fluorinated β-Ga2O3 (010) surface with an F coverage of 11.6 nm⁻², top Ga atom (originally bonded to 3 F and 2 O) carrying 2 CH3CN, 1.37 nm² surface cell by r²SCAN+rVV10 (remark: a state may be metastable; the surface is metastable, as it has a lower form) -> QTAIM charge of the Ga atom 2.09 e, overall QTAIM (Bader) charge of the ligands 0.25 e, outward displacement of the Ga atom 0.21 Å, length of the shortest bond between Ga and a surface atom 1.84 Å, remaining back-bond count of the Ga atom to the surface 4